Computed values

- WNiP (space group P-62m, No. 189): OFR2 mean atomic volume 12 Å³/atom
- Pd2InSe3(0001) slab (space group P-3m1, No. 164): RPBE (remark: relaxed again to a volume 9% larger than its try's) CO adsorption energy (RPBE) -0.02 eV
- Sr3IrZn3 (space group Cmcm): r2SCAN+rVV10 modulus of rigidity 18 GPa, tensile modulus 48 GPa
- CaY2O4 (space group Pnma), (001) surface, against: GaN: HSE06, as a correction to r2SCAN HSE06 ionization potential 6.78 eV, depth of the HSE06 conduction band minimum below the vacuum level 1.47 eV
- Cu32Hg15BeO64 (space group I-4, No. 82): r2SCAN+U density 8.25 g cm⁻³, decomposition energy (negative if stable) 98 meV atom⁻¹
- SrMg16Al12(110) slab (space group I-43m, No. 217): r²SCAN γ_surf 0.8 J/m^2
- Mn11Pd21(101) slab (space group P4/mmm, No. 123): r²SCAN γ_surf 1.7 J/m^2
- HfZnAl2(111) slab (space group P4/mmm, No. 123), slab: large: BEEF-vdW, on RPBE's structures H adsorption energy (BEEF-vdW) -0.412 eV